monoclinic zirconium oxide, N dopant on an O site next to a C dopant on an O site, charge 0, spin 1/2, on the O site with 4 Zr at a mean 2.21 Å and the O site with 3 Zr at a mean 2.09 Å, about C1 symmetry, nucleus: Zr with 6 O at 2.07 to 2.31 Å and 1 C at 2.41 Å, 3.69 Å from the atom with the most spin / r2SCAN on HSE06 geometries (remark: this charge is never the stable one; the isotropic part lacks core polarization; in a test radical the isotropic part was over 25% off the all-electron value) / b(⁹¹Zr) (axial hf coupling, A∥ = a + 2b): -6.00 MHz